Simulation summary

r2SCAN molecular dynamics gives the recoil ejection of SiBr from the surface of clean Si(100)-p(2×2) buckled-dimer surface after addition of 0.8 HBr per nm² (kick along the outward normal to the group SiBr as a whole, which has 3 Si-Si bonds to the surface and whose Si lies 2.09 Å below the highest atom, 1.18 nm² cell at 0 K, one trajectory after a recoil of 17.86 eV) a largest force drawing SiBr back toward the surface of 4.48 eV/Å, a SiBr rise at max. force of 1.12 Å, an ejection angle from the surface normal as the SiBr clears the surface of 11 °, a lateral KE of the ejected SiBr as it comes clear of 0.23 eV, a kinetic part of the SiBr rovibrational energy at escape of 0.00 eV and a slab KE as the SiBr fragment clears the surface of 0.78 eV.